| formula | symmetry | system | theory | remark | result |
|---|---|---|---|---|---|
| Ba2ZnH6 | I4/mmm | - | DFT (PBEsol) | without LO-TO splitting | highest optical phonon frequency at Γ 1375 cm⁻¹ |
| GeBi2Te4 | - | 2D slab, in-plane εxx = εyy = +2% | DFT (r2SCAN) | doubtful | EA 4.51 eV |